amorphous InGaZnO$_{4}$ with a low mass density of 4.75 g cm⁻³, O atom (bonded to 1 In, 1 Ga and 1 Zn; to 2 In, 1 Ga and 1 Zn without the defect; 2.79 Å from the defect) at an O vacancy holding one H (charge -1; as H on metal; the missing O was bonded to 3 In; nearest metals In at 1.6 Å, In at 1.9 Å, In at 2.1 Å, Zn at 3.0 Å and Zn at 3.3 Å)
functional: LAK on r²SCAN geometries
remark: such values missed their lab check; a learned potential made the glass; it may ionize in a larger cell; metals trap two of the electrons, and in HSE06 such forms are almost never as stable as charge +1
quadrupole coupling C_Q of ¹⁷O: 4.04 MHz